DFT results

Compound; Space group; Case; Functional; Remark; Result
the reaction CH4* → CH3* + H* on Co/Si-terminated CoSi(100); -; -; optB88-vdW//rev-vdW-DF2; the same calculation in rev-vdW-DF2 missed its lab check; "activation energy from the adsorbed reactant 0.75 eV; transition-state energy relative to the gas-phase reactant 0.51 eV"
C; Fd-3m; vacancy of C, net spin 3 μB at charge -1 and 2 μB at charge -2; DFT (r2SCAN); "from an extrapolated curve; such barriers missed their lab check, and real ones can be far lower"; classical electron-capture energy barrier from the crossing of the configuration-coordinate curves, initial charge -1 0.03 eV